Simulation summary

formula & system & functional & remark & result \\
\hline
gas-phase abstraction by OH from Ir(N,N'-dimethylacetamidinate)(CO)$_{2}$, giving Ir(CH$_{3}$NC(CH$_{2}$)NCH$_{3}$)(CO)$_{2}$ + H$_{2}$O & Me-amd: N,N'-dimethylacetamidinate & r2SCAN-D4//ωB97X-D3(BJ) & the same calculation in ωB97M-V missed its lab check on transition metals' reaction enthalpies & enthalpy of reaction at 298 K -103.6 kJ/mol \\
gas-phase protolysis Ru(Me-amd)2(CO)2 + N2H4 → Ru(Me-amd)(NH2NH)(CO)2 + HMe-amd & HMe-amd: N,N'-dimethylacetamidine, Me-amd: N,N'-dimethylacetamidinate & PW6B95-D3(BJ)//ωB97X-D3(BJ) & the same calculation in ωB97M-V missed its lab check on transition metals' reaction enthalpies & enthalpy of reaction at 298 K 53.0 kJ/mol \\
gas-phase ligand exchange Ti(N(CH3)2)3Cp + Si2H6 → TiH(N(CH3)2)2Cp + CH3N(CH3)SiH2SiH3 & - & r2SCAN-D4//ωB97X-D3(BJ) & not checked against measurements & enthalpy of reaction at 298 K 44.0 kJ/mol \\
protonolysis reaction SiI$_{2}$(OCH$_{3}$)$_{2}$(g) + HI(g) → SiI$_{3}$OCH$_{3}$(g) + CH$_{3}$OH(g) & - & ωB97M-V//ωB97X-D3(BJ) & - & enthalpy of reaction at 298 K 47.7 kJ/mol; Gibbs free energy of reaction at 100 °C and 1 bar 38.6 kJ/mol; Gibbs free energy of reaction at 200 °C and 1 bar 36.3 kJ/mol; Gibbs free energy of reaction at 300 °C and 1 bar 34.0 kJ/mol; Gibbs free energy of reaction at 400 °C and 1 bar 31.8 kJ/mol \\
protonolysis reaction GeH$_{4}$(g) + CH$_{3}$SH(g) → GeH$_{3}$SCH$_{3}$(g) + H$_{2}$(g) & - & ωB97M-V//ωB97X-D3(BJ) & - & enthalpy of reaction at 298 K -25.6 kJ/mol; Gibbs free energy of reaction at 100 °C and 1 bar -19.1 kJ/mol; Gibbs free energy of reaction at 200 °C and 1 bar -17.7 kJ/mol; Gibbs free energy of reaction at 300 °C and 1 bar -16.6 kJ/mol; Gibbs free energy of reaction at 400 °C and 1 bar -15.8 kJ/mol \\
protonolysis reaction ZrH$_{2}$F$_{2}$(g) + H$_{2}$(g) → ZrH$_{3}$F(g) + HF(g) & - & ωB97M-V//ωB97X-D3(BJ) & this method missed its lab check on transition metals' reaction enthalpies & enthalpy of reaction at 298 K 229.6 kJ/mol; Gibbs free energy of reaction at 100 °C and 1 bar 223.3 kJ/mol; Gibbs free energy of reaction at 200 °C and 1 bar 221.9 kJ/mol; Gibbs free energy of reaction at 300 °C and 1 bar 220.5 kJ/mol; Gibbs free energy of reaction at 400 °C and 1 bar 219.2 kJ/mol \\
metathesis reaction SiBr$_{4}$ + BCl$_{3}$ → SiBr$_{3}$Cl + BBrCl$_{2}$ in the gas phase & - & PW6B95-D3(BJ)//ωB97X-D3(BJ) & not checked against measurements & enthalpy of reaction at 298 K 6.9 kJ/mol \\
protonolysis reaction SiH$_{2}$I$_{2}$(g) + H$_{2}$O$_{2}$(g) → SiHI$_{2}$OOH(g) + H$_{2}$(g) & - & ωB97M-V//ωB97X-D3(BJ) & - & enthalpy of reaction at 298 K -79.6 kJ/mol; Gibbs free energy of reaction at 100 °C and 1 bar -65.7 kJ/mol; Gibbs free energy of reaction at 200 °C and 1 bar -62.3 kJ/mol; Gibbs free energy of reaction at 300 °C and 1 bar -59.2 kJ/mol; Gibbs free energy of reaction at 400 °C and 1 bar -56.4 kJ/mol \\
MoF$_{5}$ + SiH$_{2}$Cl$_{2}$ → Mo(SiHCl$_{2}$)F$_{4}$ + HF (silylation, gas phase) & - & PBE0-D3(BJ)//ωB97X-D3(BJ) & not checked against measurements & enthalpy of reaction at 298 K 63.3 kJ/mol \\
protonolysis reaction TaCl$_{4}$F(g) + HF(g) → TaCl$_{3}$F$_{2}$(g) + HCl(g) & - & r2SCAN-D4//ωB97X-D3(BJ) & the same calculation in ωB97M-V missed its lab check on transition metals' reaction enthalpies & enthalpy of reaction at 298 K -41.0 kJ/mol \\
gas-phase abstraction Cu(P(CH3)3)(acac) + Cl → Cu(CH3C(O)CHC(CH2)O)(P(CH3)3) + HCl & acac: acetylacetonate & PBE0-D3(BJ)//ωB97X-D3(BJ) & the same calculation in ωB97M-V missed its lab check on transition metals' reaction enthalpies & enthalpy of reaction at 298 K -42.9 kJ/mol \\
the gas-phase protolysis ScClF2 + HF → ScF3 + HCl & - & ωB97M-V//ωB97X-D3(BJ) & this method missed its lab check on transition metals' reaction enthalpies & enthalpy of reaction at 298 K -16.9 kJ/mol; Gibbs free energy of reaction at 100 °C and 1 bar -14.4 kJ/mol; Gibbs free energy of reaction at 200 °C and 1 bar -13.8 kJ/mol; Gibbs free energy of reaction at 300 °C and 1 bar -13.2 kJ/mol; Gibbs free energy of reaction at 400 °C and 1 bar -12.6 kJ/mol \\
gas-phase oxidative addition Ru(cymene) + H2S → RuH(cymene)(SH) & cymene: p-cymene & ωB97M-V//ωB97X-D3(BJ) (ωB97X-V for some structures) & this method missed its lab check on transition metals' reaction enthalpies & enthalpy of reaction at 298 K -236.4 kJ/mol; Gibbs free energy of reaction at 100 °C and 1 bar -171.2 kJ/mol; Gibbs free energy of reaction at 200 °C and 1 bar -153.4 kJ/mol; Gibbs free energy of reaction at 300 °C and 1 bar -135.7 kJ/mol; Gibbs free energy of reaction at 400 °C and 1 bar -118.1 kJ/mol \\
the gas-phase protolysis Ta(CH3)2Cl2F + HF → Ta(CH3)Cl2F2 + CH4 & - & PBE0-D3(BJ)//ωB97X-D3(BJ) & the same calculation in ωB97M-V missed its lab check on transition metals' reaction enthalpies & enthalpy of reaction at 298 K -170.9 kJ/mol \\
the gas-phase abstraction MoO2Br2 + GeH3 → MoO2Br + GeH3Br & - & ωB97M-V//ωB97X-D3(BJ) & this method missed its lab check on transition metals' reaction enthalpies & enthalpy of reaction at 298 K -12.4 kJ/mol; Gibbs free energy of reaction at 100 °C and 1 bar -19.7 kJ/mol; Gibbs free energy of reaction at 200 °C and 1 bar -21.7 kJ/mol; Gibbs free energy of reaction at 300 °C and 1 bar -23.6 kJ/mol; Gibbs free energy of reaction at 400 °C and 1 bar -25.5 kJ/mol \\
metathesis reaction SnH$_{2}$(CH$_{3}$)$_{2}$ + SiH$_{4}$ → SnH$_{3}$(CH$_{3}$) + SiH$_{3}$CH$_{3}$ in the gas phase & - & PBE0-D3(BJ)//ωB97X-D3(BJ) & not checked against measurements & enthalpy of reaction at 298 K -19.2 kJ/mol \\